First-principles data

bare Ru(0001), reaction Ru(EtCp)2 → C14H17Ru* + H* (by C-H scission; Ru(EtCp)2 = bis(ethylcyclopentadienyl)ruthenium) at a full inhibitor layer of (tert-butyl)(dimethylamino)dimethylsilane (bound by SiMe2(tBu)(NMe2) → SiC8H20N* + ½ H2; 1.9 per nm²), 1.57 nm² cell by rev-vdW-DF2//r²SCAN+rVV10 (remark: not checked against measurements; an unconfirmed saddle; the inhibitors move aside, over an unknown barrier) → transition-state energy (relative to the separated reactants) 1.49 eV, activation barrier (from the adsorbed state) 2.24 eV, shift of the transition-state energy by the inhibitor (inhibited less uninhibited surface, each at its best site) 3.32 eV
amorphous HfO2 with 6.7 OH/nm², reaction O-H* + Hf(NMe2)4 → O-Hf(NMe2)3* + HNMe2 (Hf(NMe2)4 = tetrakis(dimethylamido)hafnium) at a full inhibitor layer of (3-aminopropyl)triethoxysilane (bound by APTES + H* → SiC7H18NO2* + C2H6O; 1.7 per nm²), less one molecule per cell,, cell footprint 1.19 nm² by rev-vdW-DF2//r²SCAN+rVV10 (remark: not checked against measurements; one patch of a glass that a learned potential made; the reference layer relaxed to a lower form) → transition-state energy (relative to the separated reactants) -0.85 eV, activation barrier (from the adsorbed state) 0.35 eV, shift of the transition-state energy by the inhibitor (inhibited less uninhibited surface, each at its best site) 0.82 eV, reaction energy (from the separated reactants to the adsorbed products) -1.73 eV, reaction energy (from the separated reactants to the separated products) -1.26 eV
W(110) (clean surface), reaction [C6H6N]* + TaCl5 → Cl* + [C6H6N]TaCl4* at a full inhibitor layer of aniline (bound by aniline → C6H6N* + ½ H2; 2.7 per nm²), cell footprint 1.48 nm² by rev-vdW-DF2//r²SCAN+rVV10 (remark: not checked against measurements; an unconfirmed saddle) → transition-state energy (relative to the separated reactants) -0.86 eV, activation barrier (from the adsorbed state) 0.19 eV
amorphous Al2O3 with 7.2 OH/nm², reaction O-H* + Hf(OiPr)4 → O-Hf(OiPr)3* + iPrOH (Hf(OiPr)4 = tetraisopropoxohafnium), cell footprint 2.22 nm² by r²SCAN+rVV10 (remark: this method missed its lab check on barriers; a lower path may exist; one patch of a glass that a learned potential made; the slab has a lower form) → transition-state energy (relative to the separated reactants) -2.37 eV